Calculated properties

rev-vdW-DF2//r2SCAN+rVV10 gives the reaction N-H* + Hf(MeCp)2Me(OMe) → N-Hf(MeCp)2(OMe)* + CH4 (Hf(MeCp)2Me(OMe) = methoxo(methyl)bis(methylcyclopentadienyl)hafnium) at a full inhibitor layer of acetylacetone (enol) (bound by Hacac + NH2* → C5H7O2* + NH3; 3.4 per nm²), less one molecule per cell, on amorphous Si₃N₄ with 4.3×10¹⁴ cm⁻² NH₂ and 4.3×10¹⁴ cm⁻² NH (1.16 nm² cell) (remark: not checked against measurements; its edge-sharing tetrahedra may be unusually reactive; one patch of a glass that a learned potential made; the slab has a lower form) a reaction energy (from the separated reactants to the adsorbed products) of 0.47 eV.

transition-state theory on ωB97M-V//r2SCAN+rVV10 gives the reaction O-H* + RuCpEt(CO)2 → O-RuEt(CO)2* + CpH (RuCpEt(CO)2 = dicarbonyl(cyclopentadienyl)(ethyl)ruthenium) at a full inhibitor layer of acetic acid (bound by AcOH + OH* → C2H3O2* + H2O; 0.7 per nm²) on methylated amorphous SiO2 (a model of SiOCH), with 2.8 Si-CH3 and 1.4 OH per nm² (1.45 nm² cell, gas at 10 Pa) (remark: not checked against measurements; one patch of a glass that a learned potential made; the slab may have a lower form; with estimated vibrations) a log10 of the net rate per site in s⁻¹, ignoring competing reactions (150 °C) of -21.9, a log10 of the net rate per site in s⁻¹, ignoring competing reactions (250 °C) of -17.1 and a log10 of the net rate per site in s⁻¹, ignoring competing reactions (350 °C) of -13.9.

PBEsol + Boltzmann transport with a constant mean free path predicts that ZrNiSb in Pnma (r2SCAN structure, axes b < a < c) (remark: not checked against measurements) has a transverse orbital magnetoresistance Δρ/ρ (averaged over three axes, with field times mean free path at 100 T nm) of 1.5 %, a transverse orbital magnetoresistance Δρ/ρ (averaged over three axes, with field times mean free path at 1000 T nm) of 43 %, a longitudinal orbital magnetoresistance Δρ/ρ (averaged over three axes, with field times mean free path at 100 T nm) of 0.87 % and a longitudinal orbital magnetoresistance Δρ/ρ (averaged over three axes, with field times mean free path at 1000 T nm) of 23 %.

HSE06 on r2SCAN geometries predicts that a Ga atom (bonded to 4 O; 3.60 Å from the defect) at interstitial H (charge +1; as a hydroxyl; nearest metals Ga at 2.6 Å, In at 2.8 Å, Ga at 2.9 Å, Zn at 3.0 Å and Zn at 3.4 Å) in a-InGaZnO₄ at a low density of 4.75 g/cm³ (remark: such values missed their lab check; a learned potential made the glass; the sign means little, as η is near 1) has a quadrupole coupling C_Q of ⁷¹Ga of 15.0 MHz.

HSE06 predicts that Al on Si's site next to interstitial Fe in diamond cubic Si in Fd-3m (charge +1, spin 2, about Cs symmetry, nucleus: Si with 4 Si at 2.36 to 2.41 Å and 1 Fe at 2.73 Å, 2.73 Å from the atom with the most spin) (remark: the isotropic part lacks core polarization) has an isotropic ²⁹Si hyperfine coupling a of -6.05 MHz and an axial ²⁹Si hyperfine coupling b (A∥ = a + 2b) of -1.32 MHz.

r2SCAN+rVV10 predicts that the reaction toluidine → C7H8N* + H* (by N-H scission; toluidine = p-toluidine) on clean (0001) surface of ruthenium (1.01 nm² cell) has a N-H distance at the transition state (a bond that the reaction breaks) of 1.45 Å and a lower bound on the transition state's imaginary frequency of 1332 cm-1.

r2SCAN-D4//ωB97X-D3(BJ) predicts that the removal of one fluorine atom from an isolated WHF₅ molecule to leave WHF₄ (remark: not checked against measurements) has a bond dissociation energy at 0 K of 4.69 eV.

PW6B95-D3(BJ)//ωB97X-D3(BJ) predicts that the addition channel of the gas-phase MoO₂Br₂ + SiH₄ reaction leading to MoH(O)(SiH₃O)Br₂ (remark: not checked against measurements) has an activation enthalpy at 298 K (from separated reactants, singlet path) of 77.1 kJ/mol.

ωB97M-V//PBE0-D3(BJ) predicts that the gas-phase reaction Ga(NMe2)(OH)2 → Ga(NMe2)(OH) + OH (remark: not checked against measurements) has a bond dissociation enthalpy at 298 K of 426.8 kJ/mol, a Gibbs energy of reaction at 298 K and 1 bar of 380 kJ/mol, a Gibbs energy of reaction at 500 K and 1 bar of 348 kJ/mol and a Gibbs energy of reaction at 700 K and 1 bar of 317 kJ/mol.

r2SCAN+rVV10 gives polar orthorhombic (Pca21) ZrO2 ((111) film at 0% biaxial strain, uniform polarization reversal with oxygen crossing the cation planes, through Pbcm) a volume per cation site (at the transition state) of 33.28 Å³ and a calculated band gap (at the transition state) of 4.50 eV.

rev-vdW-DF2 predicts that acetic acid adsorbed on bare C54-TiSi2(001) (coverage 0.64 per nm², intact) (remark: the thin slab distorts; the surface is metastable, as it has a lower form) has a shortest bond from adsorbate O to surface Ti of 2.17 Å.

rev-vdW-DF2 gives the reaction Ti(N(CH3)2)2(Cp)* → Ti(N(CH3)2)2* + (Cp)* on Al-terminated Al3Ti(110) (remark: this method missed its lab check; the saddle has no imaginary mode on a rigid slab; a much lower path may exist; DFT didn't follow the whole path) an activation barrier from the adsorbed reactant of 1.74 eV.

r2SCAN predicts that an In atom (neighbours O at 2.10, 2.11, 2.12, 2.16 and 2.32 Å; nearest metal Zn at 3.07 Å) in a-In–Ga–Zn–O with cation ratio In:Ga:Zn = 2:1:2 (defect-free, quenched sample 1) (remark: not checked against measurements; a learned potential made the glass) has an initial-state In 1s binding-energy shift (relative to its element's mean in the defect-free film) of -0.18 eV.

PBEsol predicts that wurtzite AlN with Ge on 6.25% of the cation sites and compensating vacancies on 2.08% of the cation sites (stress-free, one quasi-random Al44Ge3N48 cell, single domain) (remark: not checked against measurements) has a piezoelectric constant e33 of 1.65 C/m², a piezoelectric constant e31 of -0.70 C/m², a piezoelectric constant e15 of -0.34 C/m² and a piezoelectric constant e31,f of a clamped film of -1.20 C/m².

r2SCAN+rVV10 predicts that the reaction Sn (second layer) + Si (top layer) → Sn (top layer) + Si (second layer) (direct exchange between the top two layers; the two bonded atoms swap places directly, with no adatom or vacancy to help) on H-terminated Si(001)-(2×1) under +3.0% biaxial strain (2.51 nm² cell) (remark: not checked against measurements) has a reaction energy of 0.16 eV.

r2SCAN gives N on O's site in monoclinic HfO2 in P21/c (on the O site with 3 Hf neighbours at a mean 2.08 Å, net spin 0 μB at charge +3 and 1 μB at charge +2, in a metastable form at charge +3) (remark: one charge is never the lowest (negative U); a lower electronic state was found; one charge would lose its carrier to a band; the host also self-traps holes; such energies were too low in their lab check) a vertical photoionization energy (hole release from charge +3) of 1.00 eV.